Calculated properties

r2SCAN gives MnPd$_4$ in P$\bar{1}$, triclinic a mean atomic volume of 15 Å³/atom.
LDA gives LiNbRuPb in F-43m a wavenumber of the lowest-lying optical phonon at the Brillouin zone centre (negative if imaginary) of 159.8 1/cm.
MACE-MPA-0 (machine-learned potential) gives ordered Al$_{0.75}$Ga$_{0.25}$N in P3m1, trigonal a mean atomic volume of 11 Å³/atom.
r2SCAN predicts that Sc6AsP2Sb3 in C2/m (-0.5% biaxial strain in the (010) plane) has a mean atomic volume of 22 Å³/atom.
vdW-DF-cx predicts that RhPt$_6$Ag$_3$ in P3m1, trigonal has a magnetic moment of 0.0 Bohr magnetons per atom.
AM05 predicts that GaAl5P6 in P31m (-0.5% uniaxial strain along [11-20]) has a calculated direct band gap of 2.123 eV.
SevenNet-0 (machine-learned potential) predicts that Cr$_3$Mo$_3$Si$_2$ in R$\bar{3}$, rhombohedral (at a pressure of 5 GPa) has a mean atomic volume of 13 Å³/atom.
PBEsol predicts that NaCuS in P6$_3$/mmc, hexagonal has a mean atomic volume of 18 Å³/atom.
HSE06 gives YZrPt$_6$ in P4/mmm, tetragonal a formation enthalpy of -1.2 eV/atom.
RPA@PBEsol gives V$_3$N in P$\bar{6}$m2, hexagonal (remark: doubtful: it includes the strain energy of another functional's geometry) a formation enthalpy of -0.4 eV/atom.
GLLB-SC predicts that Ga$_4$SiC$_4$ in P6$_3$mc, hexagonal (under biaxial strain of +1.5% in the (0001) plane, other dimensions fixed) has an electron effective mass m* of 0.27 m0.
r2SCAN+SOC gives Sc2FeGa4Sn2 in I4/mmm (+1.5% biaxial strain in the (001) plane, other dimensions held) (remark: doubtful) a D(E) averaged from about 0.2 eV below to about 0.2 eV above E$_F$ of 0.252 states/eV per atom.